Calculated properties

ωB97X-D3(BJ) predicts that the TS for the homogeneous vapor-phase exchange of ligands that converts CuCl and SiH2I2 into CuI and SiH2ClI (on the singlet potential energy surface) has a breaking Cu–Cl bond length of 2.10 angstrom, a MBO(Cu–Cl) for the breaking bond of 0.84, a breaking Si–I bond length of 3.50 angstrom, a MBO(Si–I) for the breaking bond of 0.17, a forming Cu–I bond length of 2.35 angstrom and a Mayer bond order (MBO) of the Cu–I bond being formed of 1.02.
r2SCAN+rVV10//rev-vdW-DF2 gives MoOCl3 adsorbed on Mo/N-terminated β-Mo2N(001) (remark: the same calculation in rev-vdW-DF2 missed its lab check) an E_ads (negative if bound) of -6.09 eV and a formation energy referenced to solid Mo and gas-phase HCl, H2O and H2 of -6.56 eV.
detailed balance with unit sticking on optB88-vdW//rev-vdW-DF2 predicts that CH4 adsorbed on Si-terminated IrSi(011) (axes b < a < c) (remark: the same calculation in rev-vdW-DF2 missed its lab check on binding energies) has a log10 k_des(200 °C) in s⁻¹ of 10.8, a log10 k_des(300 °C) in s⁻¹ of 11.0 and a log10 k_des(400 °C) in s⁻¹ of 11.1.
ωB97M-V//ωB97X-D3(BJ) gives gaseous FeCp (name: (cyclopentadienyl)iron) a Fe 4s weight in the excess-electron MO of the relaxed anion of 62 %, a Fe 3d weight in the excess-electron MO of the relaxed anion of 30 %, a residual weight of the relaxed anion's extra-electron orbital after projecting out the occupied free-atom shells of 8 % and an rms radius of the added electron's orbital at the anion equilibrium geometry of 2.0 angstrom.
harmonic transition-state theory on optB88-vdW//rev-vdW-DF2 predicts that *BHF → *BF + *H over Mo(110) (remark: the same calculation in rev-vdW-DF2 missed its lab check on barriers) has a log10 of the forward rate constant in s⁻¹ at 200 °C of 12.3, a log10 of the forward rate constant in s⁻¹ at 300 °C of 12.4, a log10 of the forward rate constant in s⁻¹ at 400 °C of 12.4 and a log10 of the reverse rate constant in s⁻¹ at 300 °C, per site at unit coverages of 10.0.
r2SCAN + a Boltzmann size-effect model gives Mo3B2 in P4/mbm (averaged over orientations, single crystal with fully diffuse surfaces) (remark: not checked against measurements; its bulk resistivity comes from a calculation that missed its lab check) a ρ(295 K) of a square wire, w = h = 5 nm of 39.5 μΩ-cm, a ρ(295 K) of a square wire, w = h = 10 nm of 30.3 μΩ-cm, a ρ(295 K) of a square wire, w = h = 20 nm of 25.8 μΩ-cm and a ρ(295 K) of a square wire, w = h = 50 nm of 23.3 μΩ-cm.
PBE0-D3(BJ) on r2SCAN+rVV10 geometries predicts that the reaction Si-CH3 + HF → Si-F + CH4 of one molecule with one Si-CH3 bond in amorphous carbon-doped silicon oxide (SiCOH) with a methyl/Si molar ratio of two thirds (represented by Si27C18O45H54) (one bond chosen for a low TS, 1.83 Å long, coordination 3 O + 1 C at the attacked Si and 3 H + 1 Si at the leaving C, angles to the bond at that C 109°, 110°, 113°) (remark: the glass is a bond-switching model) has a calculated Γ-point band gap of the cell before the molecule is introduced of 7.91 eV, a calculated Γ-point band gap of the supercell in the pre-reaction complex of 7.86 eV, a calculated transition-state band gap at Γ of 7.87 eV and a calculated Eg(Γ) of the product cell of 7.86 eV.
PBE0-D3(BJ) predicts that the gas-phase reaction Rh(hfac)(CO)2 + H2 → RhH(CO)2 + Hhfac (hfac: hexafluoroacetylacetonato) has a size of the imaginary frequency along the reaction coordinate at the transition state of 502 cm^-1, a R(H-H) at the transition state, bond breaking of 0.932 angstrom, a transition-state Rh-O bond length (bond being broken) of 3.077 angstrom, a length of the incipient O-H bond at the first-order saddle point of 1.388 angstrom and a length of the incipient Rh-H bond at the first-order saddle point of 1.703 angstrom.
r²SCAN gives polar orthorhombic (Pca21) HfO2 with 50% Zr on the cation sites, the dopants filling adjacent cation planes in turn, normal to the b axis (zero stress, Hf16Zr16O64 supercell, homogeneous switching with the polar and spacer layers exchanging roles) (remark: not checked against measurements) an end-point energy difference of the switching path (final minus initial) at fixed dopant arrangement of 0.9 meV per formula unit and a spontaneous polarisation along c, taken as half the switched charge of 52.0 μC cm⁻².
rev-vdW-DF2 gives α-aluminium fluoride an energy difference E(Pm-3m) − E(this phase) of 0.012 eV/atom.
rev-vdW-DF2 with HSE06 band edges predicts that substitutional Bi on the As site in CuAu-ordered Ga0.5Al0.5As in P-4m2 (chemically ordered alloy, elemental reservoirs (Δμi = 0 for all species)) (remark: not checked against measurements) has a formation energy ΔEf with the Fermi level at the center of the bandgap of 1.52 eV and a thermodynamically stable charge state at EF = E_VBM + Eg/2 of 0.00 e.
harmonic transition-state theory on rev-vdW-DF2 gives surface decomposition of AlClI2* to AlClI* + I* on the Al termination of Al3Ta(110) (remark: this method missed its lab check on barriers) a log10 of the forward rate constant in s⁻¹ at 200 °C of 8.4, a log10 of the forward rate constant in s⁻¹ at 300 °C of 9.1, a log10 of the forward rate constant in s⁻¹ at 400 °C of 9.7, a log10 of the reverse rate constant in s⁻¹ at 300 °C, per site at unit coverages of 11.5 and a log10 of the reactive sticking probability at 300 °C of 0.0.